{"formula": "Lu2Re2C3", "sg": "C2/m", "xc": "r2SCAN", "average distance from the Re site to its 4 nearest neighbors [Å]": 2.068}